We ran PET-MAD-S 1.6 (machine-learned potential) on Ag2InSn in P3m1 (remark: without LO-TO splitting) and found that its highest Γ-point phonon frequency is 152 cm⁻¹.